OH-terminated α-cristobalite SiO2(101) bearing 4.9 single Si–OH groups per square nanometer, C atom (in C8H20HfN2; bonded to 2 H, N and C; C-N 1.45 Å, C-C 1.53 Å) of the adsorbed product of the step O-Hf(NEt2)3* + H → O-Hf(NEt2)2* + HNEt2 (earlier: Hf(NEt2)4 binds at O-H and loses NEt2 as HNEt2), adsorbed at an areal density of 0.61/nm² / r2SCAN on r2SCAN+rVV10 geometries (remark: the product may have lower forms) / Bader charge of C (ground state): 0.40 e / Bader charge of C (with the core hole, counting its charge): -0.73 e / adsorbate's gain of Bader electrons with the core hole (which overstates the charge transfer): 0.15
reaction of Pt(PF3)4 gas with 4 O3 gas to form solid platinum, 4 POF3(g) and 4 O2(g) / optB88-vdW//rev-vdW-DF2 (remark: this method missed its lab check, putting depositions too far uphill) / electronic reaction energy: -14.89 eV / reaction free energy with each gas at 1 bar (200 °C): -16.77 eV / reaction free energy with each gas at 1 bar (300 °C): -17.17 eV / reaction free energy with each gas at 1 bar (400 °C): -17.54 eV